DFT results

WC gives Au₃Na₂KP₂ [R-3m, No. 166] a mean atomic volume of 23 Å³ per atom.

MN12-L gives Zn₂PdLa [R3m, No. 160] a DOS near EF (about ±0.2 eV) of 0.631 states/eV per atom and an average vF of 4.398 10⁵ m/s.

SCAN+rVV10 gives Ru₃FeCo₄ [Im-3m, No. 229] a DOS near EF (about ±0.2 eV) of 1.014 states/eV per atom, a spin polarisation of the electronic states near the Fermi level of -10.44 % and a maximum spin magnetic moment on a single atom of 3.221 μ_B.

HSE06 predicts that Sr3ZnN2O [P4/mmm] (on the lattice of Ba3ZnN2O) has a computed Eg (direct) of 1.439 eV.

PBEsol gives IrTi₃Hf₂ [R-3m, No. 166] (remark: without LO-TO splitting) a top zone-centre optical mode of 359 cm⁻¹.

HSE06+D3 gives TeAsCl [P63mc] (-1.2% uniaxial strain along [1-100]) (remark: without LO-TO splitting) a top zone-centre optical mode of 271 cm⁻¹.

PBEsol gives Y₅P [C2/m, No. 12] a mean atomic volume of 29 Å³ per atom.

r²SCAN predicts that V₂WC₃ [Amm2, No. 38] has a DOS near EF (about ±0.2 eV) of 0.470 states/eV per atom, a spin polarisation of the electronic states near the Fermi level of -27.06 %, a maximum spin magnetic moment on a single atom of 0.548 μ_B, a Drude ħω_p (rms average over x, y and z) of 3.709 eV and a direction-averaged ρλ of 12.74 10⁻¹⁶ Ω m².

LDA gives Sn₃CdPb₂Se₆ [C2/m, No. 12] (remark: doubtful: it includes the strain energy of another functional's geometry) an E_f of -0.5 eV per atom.

PBEsol gives AlRbSe₂ [I4/mcm, No. 140] (remark: doubtful) a hole conductivity effective mass (directional harmonic mean) of 0.632 m0.

PET-MAD-S 1.6 (machine-learned potential) gives CuAgScSi [F-43m, No. 216] a mean atomic volume of 15 Å³ per atom.

LDA predicts that CaIrAl3 [I4mm] has a DOS near EF (about ±0.2 eV) of 0.532 states/eV per atom.